Crystal & System & Method & Remark & Mean electron affinity χ of the two faces, referenced to the bulk conduction band minimum [eV] \\
\hline
substrate-free ZrO₂ film 8 cation layers thick, cut parallel to the (112) plane of the tetragonal P42/nmc crystal & indexed with a = 3.6 Å, b = 3.6 Å, c = 5.2 Å, coverage of 1 H₂O per 37 Å² on each surface & one-shot HSE06 on r2SCAN+rVV10 orbitals and geometries & not checked against measurements; it may have no barrier to the lower form; sensitive to the arrangement of H; only metastable; the k-mesh can miss a band edge & 2.59 \\
free-standing (100) slab of antipolar orthorhombic (Pbca) HfO₂ with 6 cation layers & (a, b, c) = (10.0, 5.2, 5.0) Å for indexing, 2:1 F-for-O exchange on both faces, 2 O replaced per face per 26 Å² cell & HSE06 on r2SCAN+rVV10 geometries & not checked against measurements; the k-mesh can miss a band edge & 2.59 \\
a free-standing (100) film of 6 cation layers cut from monoclinic (P21/c) Hf0.5Zr0.5O2 & Hf and Zr in alternate planes, with 2 × (O replaced by NH) on each face per 27 Å² cell & HSE06 on r2SCAN+rVV10 geometries & not checked against measurements; sensitive to the arrangement of H; the k-mesh can miss a band edge & 1.46 \\